Calculated properties

Formula & Space group & Method & Remark & Pugh ratio (K/G) & Longitudinal sound velocity [km s⁻¹] & Shear sound velocity [km s⁻¹] & Average speed of sound [km s⁻¹] & Debye characteristic temperature [K] & κL,min [W m-1 K-1] \\
\hline
Na4Cu(P3O9)2·4H2O & No. 2 & DFT-r2SCAN & - & 1.89 & 4.87 & 2.71 & 3.02 & 406 & 1.2 \\
BiSr2As2 & No. 127 & r2SCAN+rVV10 & metallic, and in good metals electrons carry most of the heat & 2.00 & 3.61 & 1.98 & 2.21 & 215 & 0.45 \\
Cr6C2N & No. 162 & DFT-r2SCAN & metallic, and in good metals electrons carry most of the heat & 1.25 & 7.32 & 4.55 & 5.02 & 687 & 1.9 \\
PbPtTeO6 & P-31c & DFT-r2SCAN & - & 2.42 & 4.63 & 2.39 & 2.68 & 327 & 0.88 \\